DFT results

- ScSn2 [I41/amd]: r2SCAN width of the hyperbolic range of photon energy 0.00 eV, chroma C* 3, lightness L* 81, redness a* 2, yellowness b* 3, least plasma energy over polarisations 2.91 eV
- trigonal HgTi2Si2N5 [No. 164]: r2SCAN+rVV10 width of the hyperbolic range of photon energy 0.49 eV, chroma C* 27, lightness L* 71, redness a* 1, yellowness b* 26, least plasma energy over polarisations 0.27 eV
- orthorhombic Ta2P [No. 58]: r2SCAN width of the hyperbolic range of photon energy 0.00 eV, chroma C* 3, lightness L* 78, redness a* 2, yellowness b* 3, least plasma energy over polarisations 2.33 eV
- tetragonal CaRh2Si2 [No. 139]: r2SCAN width of the hyperbolic range of photon energy 0.00 eV, chroma C* 9, lightness L* 75, redness a* 0.00, yellowness b* 9, least plasma energy over polarisations 4.15 eV
- CsCl-type ThTe: r2SCAN width of the hyperbolic range of photon energy 0.00 eV, chroma C* 13, lightness L* 67, redness a* 3, yellowness b* 13, least plasma energy over polarisations 4.32 eV
- hexagonal Mg5Hg3 [No. 193]: r2SCAN width of the hyperbolic range of photon energy 0.00 eV, chroma C* 1, lightness L* 91, redness a* 0.00, yellowness b* 0.00, least plasma energy over polarisations 5.17 eV
- tetragonal Ca2Pd4P3 [No. 119]: r2SCAN width of the hyperbolic range of photon energy 0.00 eV, chroma C* 7, lightness L* 72, redness a* 2, yellowness b* 6, least plasma energy over polarisations 2.16 eV
- hexagonal Zr2Ni12P7 [No. 174]: r2SCAN width of the hyperbolic range of photon energy 0.00 eV, chroma C* 4, lightness L* 73, redness a* 1, yellowness b* 4, least plasma energy over polarisations 1.33 eV